transition-state theory on rev-vdW-DF2//r2SCAN+rVV10 run on amorphous Si3N4 with 4.3 NH2 and 4.3 NH per nm², reaction [C6H4S]H* + RuO4 → [C6H4S]ORuO2(OH)* at a full inhibitor layer of benzenethiol (bound by PhSH + NH2* → C6H5S* + NH3; 3.4 per nm²), less one molecule per cell,, 1.16 nm² cell, gas at 10 Pa (remark: not checked against measurements; from a constrained structure, not a true saddle; its edge-sharing tetrahedra may be unusually reactive; one patch of a glass that a learned potential made; the slab has a lower form; the true top may be higher; with estimated vibrations) finished: log10 of the site-normalized net reaction rate in s⁻¹ at 150 °C, with competing channels neglected = -4.9, log10 of the site-normalized net reaction rate in s⁻¹ at 250 °C, with competing channels neglected = -4.0, log10 of the site-normalized net reaction rate in s⁻¹ at 350 °C, with competing channels neglected = -3.9
transition-state theory on ωB97M-V//r2SCAN+rVV10 run on amorphous HfO2 with 6.7 OH per 100 Å² of surface, HfI4 adsorbed on a full inhibitor layer of (dimethylamino)trimethylsilane (bound by SiMe3(NMe2) + H* → SiC3H9* + C2H7N; 2.5 per nm²), lateral cell area: 1.19 nm² (remark: not checked against measurements; one patch of a glass that a learned potential made; with estimated vibrations) finished: Arrhenius activation energy E_a,des for desorption of the intact molecule, T = 250 °C = 1.47 eV, common logarithm of k_des in s⁻¹ for the molecularly adsorbed species leaving intact at 150 °C = 1.3, common logarithm of k_des in s⁻¹ for the molecularly adsorbed species leaving intact at 250 °C = 4.7, common logarithm of k_des in s⁻¹ for the molecularly adsorbed species leaving intact at 350 °C = 7.0
r²SCAN run on reduced-density amorphous InGaZnO4 (ρ = 4.75 g cm⁻³), Zn atom (bonded to 4 O; 3.88 Å from the defect) at interstitial H (charge +1; as a hydroxyl; nearest metals Ga at 2.4 Å, Ga at 2.6 Å, Zn at 2.7 Å, Zn at 2.9 Å and In at 3.2 Å) (remark: not checked against measurements; a learned potential made the glass; without the cell's charged background, about 0.2 eV higher per unit of positive charge; with the core hole its sign may differ) finished: Zn 1s binding energy shift in the initial-state approximation, relative to the Zn mean in the pristine film = -0.41 eV, defect-induced initial-state shift in the Zn 1s binding energy of the same atom = 0.10 eV
rev-vdW-DF2 run on AlClF2 adsorbed on the Al/Ni-terminated NiAl(110) surface finished: shortest adsorbate-to-substrate Al–Ni bond distance = 2.33 Å, shortest adsorbate-surface Al-Al bond length = 2.87 Å, shortest adsorbate-to-substrate F–Al bond distance = 1.92 Å, aluminum–chlorine bond length in the adsorbate = 2.10 Å, aluminum–fluorine bond length in the adsorbate = 1.81 Å
ωB97M-V//r2SCAN+rVV10 run on HNMe2 adsorbed on Si(110), with one H on each top Si atom, molecularly adsorbed at 0.80 per nm² (remark: not checked against measurements) finished: E_ads (negative for stable adsorption) = -0.39 eV
ωB97M-V//PBE0-D3(BJ) run on gas-phase reaction TeH(hmds) → TeH + hmds, hmds: bis(trimethylsilyl)amido (remark: not checked against measurements; spin-orbit coupling is treated only roughly) finished: ΔH_diss(298 K) of the bond = 224.8 kJ/mol, Gibbs free energy of reaction at 298 K and 1 bar = 173 kJ/mol, Gibbs free energy of reaction at 500 K and 1 bar = 139 kJ/mol, Gibbs free energy of reaction at 700 K and 1 bar = 105 kJ/mol
LAK on r2SCAN geometries run on a-In–Ga–Zn–O with cation ratio In:Ga:Zn = 4:2:3, O atom (bonded to 1 Ga and 3 Zn; 2.98 Å from the defect) at interstitial H (charge -1; as H on metal; nearest metals Zn at 1.7 Å, In at 2.0 Å, Zn at 2.4 Å, Ga at 3.2 Å and In at 3.2 Å) (remark: such values missed their lab check; a learned potential made the glass; usually not the lowest form at this charge) finished: ¹⁷O quadrupole coupling constant (C_Q) = -1.49 MHz
PBE0-D3(BJ)//ωB97X-D3(BJ) run on the gas-phase ion-pair formation e⁻ + Zr(CH2tBu)Cl3 → Zr(CH2tBu)Cl2⁺ (rearranged) + Cl⁻ + e⁻ (remark: not checked against measurements) finished: thermochemical reaction threshold ΔE(0 K) = 7.77 eV